DFT results

Within a fit to the RPA's screening (on r²SCAN's bands), Mg<sub>4</sub>Ti<sub>3</sub>O<sub>10</sub> (magnesium titanium oxide) (P-1) is found to have a screening parameter of 1.40 Å⁻¹.

Ra<sub>2</sub>SiO<sub>4</sub> (P-3m1) was studied in a fit to the RPA's screening (on r²SCAN's bands), where its screening parameter equals 1.36 Å⁻¹.

Within a fit to the RPA's screening (on r²SCAN's bands), orthorhombic YF3 (Pnma) is found to have a screening parameter of 1.50 Å⁻¹.

Within a fit to the RPA's screening (on r²SCAN's bands), CdAgBS<sub>3</sub> (Cc) is found to have a screening parameter of 1.30 Å⁻¹.

LiCaCuSiS4 (P31) was studied in a fit to the RPA's screening (on r²SCAN's bands), where its screening parameter equals 1.26 Å⁻¹.

Within a fit to the RPA's screening (on r²SCAN's bands), ZrSnO<sub>4</sub> (zirconium tin oxide) (P2/c) is found to have a screening parameter of 1.43 Å⁻¹.

RbBiO2 (Pbcn) was studied in a fit to the RPA's screening (on r²SCAN's bands), where its screening parameter equals 1.27 Å⁻¹.

Within a fit to the RPA's screening (on r²SCAN's bands), Ta<sub>2</sub>SrSi<sub>4</sub>O<sub>14</sub> (Amm2) is found to have a screening parameter of 1.27 Å⁻¹.